K interstitial in a-Ir45Ta55, relaxed from the largest voids, site-averaged by DFT (r2SCAN) (remark: a learned potential made the glass) → Bader charge of K (at the easiest hop's saddle) 0.54 e, Bader volume of K (at the easiest hop's saddle) 13.9 Å³, magnetic moment of K (at the easiest hop's saddle) 0 μB, distance from K to its nearest atom (at the easiest hop's saddle) 2.65 Å
wurtzite GaN (space group P63mc), Ca on Ga's site next to Si on Ga's site, charge +1, spin 1/2, about C1 symmetry, nucleus: Ga with 4 N at 1.92 to 1.96 Å, 1.96 Å from the atom with the most spin by DD-PBE0 on HSE06 geometries → quadrupole coupling eQVzz/h of ⁶⁹Ga 20.4 MHz, net spin on the atom (in its Voronoi cell) -0.007 electrons
wurtzite-phase AlN (0001) layer between two grounded Ni-terminated NiSi2 (001) contacts, 8 cation planes thick, fluorite-type NiSi2 strained to fit the film, abrupt single-domain model, polarized from bottom to top, with one N vacancy in the outermost layer at the bottom interface, one per 75 Å², neutral cell, planes counted from the interface that the polarization points away from by r²SCAN+rVV10 (remark: not checked against measurements; an electrode reconstructed) → out-of-plane polar cation-anion offset in cation plane 1 0.52 Å, out-of-plane polar cation-anion offset in cation plane 2 0.58 Å, out-of-plane polar cation-anion offset in cation plane 3 0.58 Å, out-of-plane polar cation-anion offset in cation plane 4 0.58 Å, out-of-plane polar cation-anion offset in cation plane 5 0.58 Å, out-of-plane polar cation-anion offset in cation plane 6 0.58 Å
C2H4* → CH2CH* + H* step on a θ-CuAl2(101) slab with mixed Al/Cu termination by RPBE//rev-vdW-DF2 (remark: not checked against measurements) → reaction energy (each species adsorbed separately) -0.04 eV
Si nitride Si-N bond cleavage by HF2⁻ (Si(OH)3-NH2 cluster, aqueous phase), etchant 1 mol dm⁻³, 1 additional explicit solvent water, associative mechanism by ωB97M-V/SMD//B3LYP-D4 (remark: this method missed its lab check; with so few waters the barrier may be far off; ωB97M-V's Si-N barriers are far below those from measured etch rates) → gas-phase electronic part of the Gibbs energy barrier at 25 °C -73.5 kJ/mol, continuum solvation part of the Gibbs energy barrier at 25 °C 56.2 kJ/mol, zero-point part of the Gibbs energy barrier at 25 °C 12.6 kJ/mol, thermal enthalpy part of the Gibbs energy barrier at 25 °C -2.5 kJ/mol, entropic (-TΔS) part of the Gibbs energy barrier at 25 °C 54.3 kJ/mol
monoclinic HfO2 (space group P21/c), Ca on Hf's site next to interstitial Cu, charge +2, spin 1/2, about C1 symmetry, nucleus: O with 2 Hf at 2.07 to 2.10 Å, 1 O at 2.30 Å and 1 Ca at 2.37 Å, with the most spin by hybrid DFT (HSE06) → principal ¹⁷O hyperfine value (smallest in size) 25.4 MHz, principal ¹⁷O hyperfine value (middle in size) 27.3 MHz, principal ¹⁷O hyperfine value (largest in size) -230 MHz, core-polarization part of the isotropic ¹⁷O hyperfine coupling 73.1 MHz
bixbyite indium sesquioxide (space group Ia-3), molybdenum on the indium site complexed with an indium monovacancy (MoIn–VIn), charge +1, spin 1/2, on the In site with 6 O at a mean 2.18 Å and the In site with 6 O at a mean 2.19 Å, about C1 symmetry, nucleus: In with 6 O at 2.13 to 2.22 Å, 4.16 Å from the atom with the most spin by PBEsol on HSE06 geometries (remark: this charge is never the stable one) → quadrupole coupling eQVzz/h of ¹¹⁵In 159 MHz, net spin on the atom (in its Voronoi cell) 0.001 electrons
clean monoclinic ZrO2(-111) slab, surface Zr atom (bonded to 6 O, and to N of the adsorbate; 0.9 Å below the adsorbate-free surface's top heavy atom; one of 2 alike) beside intact adsorbed Ti(NMe2)4, coverage 0.75 × 10¹⁴ cm⁻² by r²SCAN ΔSCF on r²SCAN+rVV10 geometries (remark: its lab check passed, but had no case like this; its calibration, in a metal, may not carry over; less sure for a transition metal in a compound) → core-level Zr 3d5/2 binding energy (from the vacuum level of the adsorbate-free surface, calibrated to one measured line) 186.42 eV
homogeneous gas-phase protolytic reaction between Hf(OH)3F and H2O producing Hf(OH)4 and HF by ωB97X-D3(BJ) → Hf-O distance (new bond in the first product) 1.93 Å, Hf-O Mayer bond order (new bond in the first product) 0.99, Hirshfeld charge on the Hf in the first product 0.88 e, H-F distance (new bond in the second product) 0.93 Å, H-F Mayer bond order (new bond in the second product) 0.97
C-type yttrium(III) oxide, germanium on the yttrium site complexed with nitrogen on the oxygen site (GeY–NO), charge +3, C1 symmetry, local vibrational mode: the 2nd highest of 2, mainly a stretch of Ge-N by DFT (r2SCAN) (remark: its lab check passed, but had no case like this; may lie within the host's longitudinal optical band) → isotope shift of the harmonic wavenumber (¹⁵N in place of ¹⁴N at the defect's N) -10.8 cm-1
amorphous Ga-Zn oxide (Ga:Zn = 1:2), O atom (neighbours Ga at 1.80 Å (which has 4 O), Ga at 1.84 Å (5 O), Zn at 2.01 Å (4 O)), defect-free, quenched sample 4, 1 eV broadening, energy scale calibrated to ZnO's measured peak by LAK with a full core hole on r²SCAN geometries (remark: such values missed their lab check; a learned potential made the glass) → onset of the O K-edge absorption (where the cross-section reaches 0.25 Mb) 532.65 eV, centroid of the O K-edge absorption (over 528 to 548 eV) 539.03 eV, peak energy of the O K-edge absorption (1st of 4 peaks) 535.1 eV, peak energy of the O K-edge absorption (2nd of 4 peaks) 538.7 eV, peak energy of the O K-edge absorption (3rd of 4 peaks) 542.1 eV, peak energy of the O K-edge absorption (4th of 4 peaks) 544.1 eV
α-cristobalite SiO2(101) with 4.9 single silanols per nm², reaction Ge-O-H* + Ti(OMe)4 → Ge-O-Ti(OMe)3* + MeOH (next cycle's ligand exchange; following O-H* + GeCl4 → O-GeCl3* + HCl and then O-GeCl3* + H2O → O-GeCl2(OH)* + HCl and then O-GeCl2(OH)* + H2O → O-GeCl(OH)2* + HCl and then O-GeCl(OH)2* + H2O → O-Ge(OH)3* + HCl; the grafted Ge is bonded to one O of the surface), 1.63 nm² cell by r²SCAN+rVV10 → H-O distance at the transition state (a bond that the reaction forms) 1.25 Å, Ti-O distance at the transition state (a bond that the reaction forms) 2.15 Å, O-H distance at the transition state (a bond that the reaction breaks) 1.18 Å, Ti-O distance at the transition state (a bond that the reaction breaks) 2.05 Å, lower bound on the transition state's imaginary frequency 687 cm-1
amorphous 2:1:3 indium-gallium-zinc oxide, In atom (with a share of the trapped electrons; neighbours O at 2.09, 2.12, 2.27 and 2.54 Å; nearest metal Zn at 2.54 Å; 5.04 Å from the defect) at interstitial H (charge -1; as a hydroxyl; nearest metals Zn at 2.3 Å, Zn at 2.4 Å, Zn at 2.5 Å, Zn at 2.6 Å and In at 2.8 Å) by LAK ΔSCF on r²SCAN geometries (remark: not checked against measurements; a learned potential made the glass; metals trap two of the electrons, and in HSE06 such forms are almost never as stable as charge +1; includes a lasting rearrangement of the glass; without the cell's charged background, about 0.2 eV higher per unit of positive charge) → core-level In 3d binding-energy shift (relative to its element's mean in the defect-free film) -0.49 eV
RuTi (space group Pm-3m), iron diffusion by exchange with a vacancy, on the Ti sublattice, in a pair with one Ti vacancy by RPBE on r²SCAN geometries (remark: not checked against measurements; an upper bound; activation energies built on it missed their lab check) → migration barrier (in all three dimensions) 2.44 eV, top of the highest hop in which the guest moves (above the lowest guest-vacancy pair) 2.17 eV
zinc monoxide (ZnO), molybdenum on the zinc site (MoZn), M_tot = 1 μ_B at q = +3, M_tot = 2 μ_B at q = +2 by DFT (r2SCAN) → mass-weighted displacement ΔQ between the charge states (+3/+2) 2.62 amu^½ Å, largest displacement of an atom between the charge states (+3/+2) 0.18 Å
acetic acid adsorbed on AlN(10-10), with one OH on each top Al and one H on each top N, coverage 1.08 per nm², intact by RPBE-D3//r²SCAN+rVV10 (remark: not checked against measurements; the surface is metastable, as it has a lower form) → adsorption energy (negative if bound) -0.72 eV
amorphous 1:1:2 indium-gallium-zinc oxide, O atom (neighbours Ga at 1.82 Å (which has 4 O), Zn at 1.93 Å (4 O), In at 2.04 Å (5 O)), defect-free, melt-quenched sample 5, broadened by 1 eV, energy scale aligned to the experimental peak of ZnO by r²SCAN with half a core hole (remark: such values missed their lab check; a learned potential made the glass) → onset of the O K-edge absorption (where the cross-section reaches 0.25 Mb) 531.92 eV, centroid of the O K-edge absorption (over 528 to 548 eV) 539.16 eV, peak energy of the O K-edge absorption (1st of 3 peaks) 535.0 eV, peak energy of the O K-edge absorption (2nd of 3 peaks) 537.0 eV, peak energy of the O K-edge absorption (3rd of 3 peaks) 541.0 eV
exchange reaction MoO2I2(g) + BCl3(g) → MoO2ClI(g) + BCl2I(g) by CCSD(T)//ωB97X-D3(BJ) (remark: not checked against measurements; a lower saddle may exist; its basis overbinds saddles with such heavy atoms, so the barrier is probably too low) → transition-state enthalpy at 298 K (relative to the separated reactants, singlet path, step 2 of 2) 57.3 kJ/mol
layer of (001)-oriented m-HfO2 with an amorphous SiO2 underlayer, O atom (bonded to 4 Hf at 2.11 to 2.32 Å; 2.5 Å from the defect's centre; 2.5 Å into the monoclinic HfO2 from the interface) at an O vacancy (charge 0; 3.5 Å into the monoclinic HfO2 from the interface) in a stack by r²SCAN ΔSCF on HSE06 geometries (remark: atoms' shifts narrowly missed their lab check; one small model of the interface) → core-level O 1s binding-energy shift (relative to the mean line inside the monoclinic HfO2 without the defect) 0.62 eV
gaseous Ru(Me-amd)2, name: bis(N,N'-dimethylacetamidinato)ruthenium by binary-encounter-Bethe (BEB) theory on G0W0 levels//ωB97X-D3(BJ) (remark: not checked against measurements) → electron-impact ionization rate coefficient (Maxwellian electrons, kT = 2 eV) 3e-15 m³/s, electron-impact ionization rate coefficient (Maxwellian electrons, kT = 3 eV) 1.5e-14 m³/s, electron-impact ionization rate coefficient (Maxwellian electrons, kT = 5 eV) 7.4e-14 m³/s, electron-impact ionization rate coefficient (Maxwellian electrons, kT = 10 eV) 3.2e-13 m³/s
gaseous TiEt4, name: tetraethyltitanium by G0W0@ωB97X-D3(BJ)//ωB97X-D3(BJ) (remark: not checked against measurements) → binding energy of occupied level 7 (counted from the highest, with levels of like energy grouped) 14.2 eV, binding energy of occupied level 8 (counted from the highest, with levels of like energy grouped) 14.5 eV, binding energy of occupied level 9 (counted from the highest, with levels of like energy grouped) 14.9 eV, binding energy of occupied level 10 (counted from the highest, with levels of like energy grouped) 15.2 eV, binding energy of occupied level 11 (counted from the highest, with levels of like energy grouped) 19.6 eV, binding energy of occupied level 12 (counted from the highest, with levels of like energy grouped) 23.5 eV
hafnium zirconate (HfZrO4) (space group Pc), fluorine on the oxygen site complexed with strontium on the hafnium site (FO–SrHf), polar orthorhombic phase, Hf and Zr in alternate (001) planes, charge 0, spin 1/2, on the O site with 2 Hf and 1 Zr at a mean 2.11 Å, about C1 symmetry, nucleus: Sr with 1 F at 2.25 Å and 7 O at 2.31 to 3.13 Å, part of the defect, 4.67 Å from the atom with the most spin by hybrid DFT (HSE06) (remark: this charge is never the stable one; the defect's images may have set the spin's place) → quadrupole coupling eQVzz/h of ⁸⁷Sr -21.5 MHz, field-gradient asymmetry η 0.87, net spin on the atom (in its Voronoi cell) 0.007 electrons, net s spin on the atom (in its PAW sphere) 0.001 electrons, net p spin on the atom (in its PAW sphere) 0.005 electrons, net d spin on the atom (in its PAW sphere) 0.002 electrons
(0001) surface of β-Si3N4 bearing 6.0 NH2 and 6.0 NH per square nanometer, band of the twist of NH2 bonded to Hf and Si (mixed with the wag of NH2 bonded to Hf and Si; the higher in wavenumber of 2 such; one mode per cell) at the reacting site before the step N-HfCl(NH2)2* + NH3 → N-Hf(NH2)3* + HCl (earlier: HfCl4 binds at N-H and loses Cl as HCl, then NH3 replaces the grafted group's Cl with NH2, releasing HCl (twice)), simulation cell of 1.5 nm² by r²SCAN+rVV10 (remark: not checked against measurements) → infrared intensity (per cell, field normal to the surface) 11 km/mol
monoclinic (P21/c) Hf0.5Zr0.5O2 with La on 3.12% of the cation sites and P on 3.12% of the cation sites, stress-free, one quasi-random Hf15Zr15LaPO64 cell by r²SCAN+rVV10 → density 7.729 g/cm³, effective polar phonon frequency 334 cm-1
(2×1) reconstruction of clean Si(001), gain peak (mostly the Sn-H stretch of SnH bonded to three Si) in the infrared difference spectrum (after less before, reacting groups only, field normal to the surface, 20 cm-1 line width) of the step GeH4(g) → GeH3* + H* (at the two atoms of one dimer (bare Si and bare Sn)), simulation cell of 2.4 nm² by r²SCAN+rVV10 (remark: not checked against measurements; the product may have lower forms) → infrared intensity gained (per cell, as that of one line of the same height) 33 km/mol
TiO2 (rutile, 8 f.u.) with Zn-for-Ti substitution (×1) and interstitial Zn (×1), most stable configuration found, fully relaxed cell, monoclinic Cm, parent rutile axes with a ≤ b, monodomain, constant strain, T = 0 K by DFT-LDA (remark: the same calculation in r2SCAN+rVV10 missed its lab check; functionals give different forms of the rutile cell; functionals disagree on whether it's polar; the relaxation didn't fully converge; undoped rutile TiO2 comes out much too soft) → permittivity between fields of ±1 MV/cm (along c) 109, polarization induced by 1 MV/cm (along c) 9.55 μC/cm², energy density stored at 1 MV/cm (along c) 4.77 J/cm³
gaseous Rh(iPr-amd), name: (N,N'-diisopropylacetamidinato)rhodium by binary-encounter-Bethe (BEB) theory on G0W0 levels//ωB97X-D3(BJ) (remark: not checked against measurements; a ground state's spin is unsure; spin-contaminated) → total electron-impact ionization cross section at 50 eV 36.2 Å², total electron-impact ionization cross section at 70 eV 37.8 Å², total electron-impact ionization cross section at 100 eV 36.5 Å², total electron-impact ionization cross section at 200 eV 28.9 Å², total electron-impact ionization cross section at 500 eV 16.9 Å², total electron-impact ionization cross section at 1000 eV 10.3 Å²
4H-carborundum (space group P6_3mc), beryllium on the silicon site complexed with chlorine on the carbon site (BeSi–ClC), 4H polytype, charge 0, spin 1/2, on the hexagonal site of C and the quasi-cubic site of Si, about C1 symmetry, nucleus: Be with 3 C at 1.80 to 1.81 Å and 1 Cl at 2.23 Å, part of the defect, 3.89 Å from the atom with the most spin by PBEsol on HSE06 geometries → isotropic ⁹Be hyperfine coupling a -0.06 MHz, axial ⁹Be hyperfine coupling b (A∥ = a + 2b) -0.10 MHz, quadrupole coupling eQVzz/h of ⁹Be 1.98 MHz, net spin on the atom (in its Voronoi cell) 0.004 electrons
single Ni adatom at an A step (with a square microfacet) of Ir(111) by transition-state theory on RPBE with r²SCAN+rVV10's prefactor (remark: the same calculation in r2SCAN+rVV10 missed its lab check on barriers; functionals disagree on its spin) → rate per path of hopping along the step's foot (25 °C) 1.4 s⁻¹, rate per path of hopping along the step's foot (100 °C) 500 s⁻¹, rate per path of hopping along the step's foot (250 °C) 410000 s⁻¹, rate per path of hopping along the step's foot (400 °C) 1.7e+07 s⁻¹
niobium disilicide (NbSi2) (space group P6_222), interstitial boron diffusion, rate-limiting saddle for diffusion confined to the (001) plane, B bonded to 2 Si and 1 Nb, with host Si atoms pushed off their ideal sites by DFT (r2SCAN) → shortest B-Si distance 1.89 Å, shortest B-Nb distance 2.21 Å, distance of B from the nearest ideal Si site (a vacated one) 0.79 Å, length of B's hop 2.41 Å
O vacancy near the interface of SiO2 on Si0.5Ge0.5(001) strained to Si, 0.9 Å into the Si0.5Ge0.5 from interface 1, total charge 0, reaction: Si-Si + HCl → Si-Cl + H-Si by HISS (remark: one path at one site in one model; not checked against measurements) → forward barrier 0.74 eV, reverse barrier 2.14 eV, reaction energy (final less initial state) -1.40 eV
S absorbed interstitially below the stepped Rh(211) surface, S in its lowest-energy position at depths up to 2.15 Å, 1.4 atoms nm⁻² by rev-vdW-DF2 (remark: a host atom moved far off its site) → largest displacement of a host atom 1.49 Å, strain energy of the host lattice 2.72 eV